Calculated properties

crystal  symmetry  system  functional  remark  result
corundum (Al2O3)  -  H–Hf complex (H(i)–Hf(Al)), total magnetic moment 1 μB for q = +1 and 0 μB for q = 0  HISS  one charge is never the lowest (negative U); this method missed its lab check  transition level above valence band (+1/0) 3.75 eV; transition level below conduction band (+1/0) 5.69 eV
bixbyite Sc2O3  -  interstitial N atom (N(i))  r²SCAN with HSE06 band edges  a lower state may be missing; the host's gap may be too narrow  transition level above valence band (+3/+2) 0.79 eV; transition level below conduction band (+3/+2) 4.90 eV; transition level above valence band (0/-1) 2.77 eV; transition level below conduction band (0/-1) 2.93 eV
tetragonal ordered AlSb0.5As0.5  P-4m2  interstitial B atom (B(i)), ordered phase of the alloy  G0W0@r²SCAN + r²SCAN+rVV10 relaxation energies  a lower state may be missing; spin-orbit coupling matters here, and is left out; not converged with the cell's size; not checked against measurements  transition level above valence band (+1/0) 0.59 eV; transition level above valence band (0/-1) 1.29 eV
copper adatom on free-standing single-layer 1T-SnS2  -  -  rev-vdW-DF2  the adatom has sunk in, nearly as a split interstitial; such values missed their lab check  transition level above valence band (+1/0) 0.85 eV; transition level below conduction band (+1/0) 0.63 eV; transition level relative to the vacuum level (+1/0) -6.10 eV
interstitially incorporated Ir in H-containing amorphous SiBCN (8% H)  -  lowest-energy site per supercell, averaged over supercells  PBEsol on r²SCAN geometries  not checked against measurements; the glass is a bond-switching model; the guest binds to a flaw of the glass in some cells; an electronic state is unsure; a charge between them is left out, as it didn't stay on the guest  transition level above valence band (+1/-1) 0.89 eV
rutile GeO2  P42/mnm  N on O's site, net spin 0 μB at charge +5 and 1 μB at charge +4, in a metastable form at charge +4  DD-r²SCAN  it has rearranged away from the named sites; the same atoms are lower as another defect; an unsure charge correction  transition level above valence band (+5/+4) 3.09 eV; transition level below conduction band (+5/+4) 1.91 eV
an extra Au atom in amorphous SiO2  -  mean over cells' lowest sites  PBEsol on r²SCAN geometries  not checked against measurements; a learned potential made the glass; inside a band  transition level above valence band (+2/+1) -0.76 eV
tetragonal ordered In0.5Al0.5P  P-4m2  Nb-on-Al substitution (Nb(Al))  HSE  less sure for a partly filled d or f shell  transition level above valence band (+1/0) 0.79 eV; transition level below conduction band (+1/0) 1.48 eV; transition level above valence band (0/-1) 2.09 eV; transition level below conduction band (0/-1) 0.17 eV
HfO2  Pca21  interstitial Mn  HSE  a lower state may be missing; less sure for a partly filled d or f shell; the host's gap may be too narrow; this method missed its lab check  transition level above valence band (+4/+3) 1.66 eV; transition level below conduction band (+4/+3) 4.43 eV; transition level above valence band (+3/+2) 2.44 eV; transition level below conduction band (+3/+2) 3.66 eV; transition level above valence band (+2/+1) 3.77 eV; transition level below conduction band (+2/+1) 2.32 eV
orthorhombic Sb2Se3  Pnma  Hf-on-Sb substitution (Hf(Sb)), 4c Wyckoff site, 5 Se neighbors, mean distance 2.84 Å  r²SCAN+rVV10 with HSE06 band edges  spin-orbit coupling matters here, and is left out; less sure for a partly filled d or f shell; this method missed its lab check  transition level above valence band (+1/-1) 1.20 eV; transition level below conduction band (+1/-1) 0.21 eV
Ge  -  Si–N complex (Si(Ge)–N(Ge)), lowest formation energy configuration for each q  DD-r²SCAN  -  transition level above valence band (0/-1) 0.24 eV; pressure coefficient of the transition level's height above the valence band (0/-1) -9 meV/GPa; pressure coefficient of the transition level's depth below the conduction band (0/-1) 57 meV/GPa
Rh atom inserted into amorphous MgSiO3  -  lowest-energy site per supercell, averaged over supercells  PBEsol on r²SCAN geometries  not checked against measurements; a learned potential made the glass; this method may prefer other sites  transition level above valence band (+3/+1) 0.98 eV; transition level above valence band (+1/-1) 2.27 eV
MgAl2O4 spinel  -  interstitial Fe atom (Fe(i))  DD-RSH-CAM  a lower state may be missing; less sure for a partly filled d or f shell; a charge may not be stable; the host's gap may be too wide; this method missed its lab check  transition level above valence band (-1/-2) 9.02 eV; transition level below conduction band (-1/-2) 0.21 eV
CO on S's site in free-standing monolayer 1T-HfS2  -  -  dielectric-dependent range-separated hybrid r²SCAN  a charge is only barely stable; such values missed their lab check  transition level above valence band (-1/-2) 2.11 eV; transition level below conduction band (-1/-2) 0.94 eV; transition level relative to the vacuum level (-1/-2) -5.38 eV
GaAs  -  vacancy–Se complex (Vac(As)–Se(As)), total magnetic moment 1 μB for q = +1 and 0 μB for q = 0  HISS  one charge is never the lowest (negative U); this method missed its lab check  transition level above valence band (+1/0) 0.62 eV; transition level below conduction band (+1/0) 1.10 eV
cubic ordered In0.25Al0.75As  P-43m  interstitial Cl atom (Cl(i)), ordered phase of the alloy  r²SCAN with HSE06 band edges  a lower state may be missing  transition level above valence band (+1/-1) 0.96 eV; transition level below conduction band (+1/-1) 1.19 eV
GaN  -  Li–As complex (Li(Ga)–As(N)), lowest formation energy configuration for each q  HSE  not checked against measurements  transition level above valence band (-1/-2) 2.17 eV; pressure coefficient of the transition level's height above the valence band (-1/-2) 14 meV/GPa; pressure coefficient of the transition level's depth below the conduction band (-1/-2) 24 meV/GPa
Si  -  Cr–Al complex (Cr(i)–Al(Si)), total magnetic moment 4 μB for q = +1 and 5 μB for q = 0  HISS  this method missed its lab check  transition level above valence band (+1/0) 0.40 eV; transition level below conduction band (+1/0) 1.02 eV
zircon-type ZrSiO4  -  Ir-on-Si substitution (Ir(Si))  HSE  spin-orbit coupling matters here, and is left out; less sure for a partly filled d or f shell; the host's gap may be too narrow  transition level above valence band (0/-1) 3.75 eV; transition level below conduction band (0/-1) 2.71 eV; transition level above valence band (-3/-4) 5.36 eV; transition level below conduction band (-3/-4) 1.10 eV
4H-SiC  -  P–N complex (P(C)–N(C)), lowest formation energy configuration for each q  r²SCAN  the pair may not be bound; its two charges lie on unlike sites or axes; not checked against measurements  transition level above valence band (+2/+1) 2.11 eV; pressure coefficient of the transition level's height above the valence band (+2/+1) 3 meV/GPa; pressure coefficient of the transition level's depth below the conduction band (+2/+1) -1 meV/GPa
cubic ordered Ga0.75Al0.25P  P-43m  Re-on-Al substitution (Re(Al)), ordered phase of the alloy  r²SCAN with HSE06 band edges  spin-orbit coupling matters here, and is left out; less sure for a partly filled d or f shell; a charge may not be stable  transition level above valence band (+2/+1) 0.14 eV; transition level below conduction band (+2/+1) 2.14 eV
diamond (C)  -  O-vacancy complex (Vac(C)–O(C)), total magnetic moment 2 μB for q = 0 and 3 μB for q = -1  r²SCAN  the spin is unsure; this method missed its lab check  transition level above valence band (0/-1) 2.33 eV; transition level below conduction band (0/-1) 2.03 eV
rhombohedral BaTiO3  R3m  Sc on Ti's site  DD-RSH-CAM  less sure for a partly filled d or f shell; set by a bond between the host's own atoms, which hardly bind the guest; this method missed its lab check  transition level above valence band (+1/-1) 1.32 eV; transition level below conduction band (+1/-1) 3.87 eV
InP  -  Tc-on-In substitution (Tc(In)), total magnetic moment 2 μB for q = +2 and 1 μB for q = +1  DD-r²SCAN  -  transition level above valence band (+2/+1) 0.14 eV; transition level below conduction band (+2/+1) 1.34 eV
Sn atom inserted into amorphous Zr2Al2O7  -  lowest-energy site per supercell, averaged over supercells  r²SCAN  not checked against measurements; a learned potential made the glass; charge or spin leaves the guest in some cells; a charge between them is left out, as it didn't stay on the guest  transition level above valence band (+2/0) 3.18 eV
Al8SbAs7  F-43m  interstitial H, an ordered alloy  DD-RSH-CAM  a lower state may be missing; this method missed its lab check  transition level above valence band (+1/-1) 0.74 eV; transition level below conduction band (+1/-1) 1.05 eV
ordered Hf0.5Zr0.5O2  Pc  La-on-Zr substitution (La(Zr)), total magnetic moment 1 μB for q = 0 and 0 μB for q = -1  DD-r²SCAN  the same atoms are lower as another defect  transition level above valence band (0/-1) 1.11 eV; transition level below conduction band (0/-1) 5.22 eV